First-principles data

With optB88-vdW, we obtain for the (100) Pd2CaGe2 surface (I4/mmm) (8.7 Å film) a work function of 4.27 eV.